* ZrTiSnSe₆ (P3m1, no. 156): LDA density of states within about 0.2 eV of the Fermi level 0.202 states/eV per atom
* Y2NiZn (P4/mmm): rMS-RPBEl density of states within about 0.2 eV of the Fermi level 0.608 states/eV per atom, mean Fermi velocity 4.710 10⁵ m/s